orthorhombic C7H4Cu2N6 [P212121] by r²SCAN+rVV10 => minimum carbon–hydrogen bond distance d_min 1.08 Å, minimum carbon–nitrogen bond distance d_min 1.17 Å, N–N nearest-neighbor distance 1.31 Å, C–C nearest-neighbor distance 1.38 Å, minimum copper–carbon bond distance d_min 1.83 Å, minimum copper–nitrogen bond distance d_min 1.86 Å